First-principles data

| Crystal | Symmetry | Case | Theory | Remark | Result |
|---|---|---|---|---|---|
| monoclinic GeSiN2O | P21, No. 4 | ε_biax = +2.25% in the (100) plane, all other strains zero | DFT-PBE | doubtful | energy relative to the unstrained cell 10.91 meV/atom |
| orthorhombic Ga2InAs3 | Imm2, No. 44 | at a pressure of 0.5 GPa | DFT-PBEsol | - | lattice constant a 4.087 Å; lattice constant b 12.26 Å; lattice constant c 5.791 Å; density 5.481 g/cm³; mean distance to the nearest neighbour 2.470 Å; shortest distance from Ga to its first shell of neighbours 2.443 Å |
| Zn2NiO3 | P-3m1 | -1% biaxial strain in the (0001) plane | r²SCAN+rVV10 | - | volume 9.3 Å³/atom |
| rhombohedral In3Sc4N7 | R3m, No. 160 | - | DFT-PBEsol | - | volume 11.9 Å³/atom |
| NbN | I41md | - | rev-vdW-DF2 | - | computed smallest direct gap 0.653 eV |
| monoclinic Sn2HgAu9 | C2, No. 5 | +3% equibiaxial strain in (001) | DFT-r2SCAN | - | volume 19.2 Å³/atom |
| orthorhombic CoTiSi4 | Amm2, No. 38 | - | DFT-r2SCAN | - | density 4.712 g/cm³; mean distance to the nearest neighbour 2.421 Å; lattice constant a 3.583 Å; lattice constant b 3.473 Å; lattice constant c 12.41 Å; mean distance from the Co site to its 10 nearest neighbours 2.496 Å |
| rhombohedral AlBi3O6 | R3, No. 146 | - | MACE-MPA-0 (machine-learned potential) | - | elastic constant C11 125.1 GPa; elastic constant C12 109.4 GPa; elastic constant C13 43.84 GPa; elastic constant C33 92.40 GPa; elastic constant C44 13.90 GPa |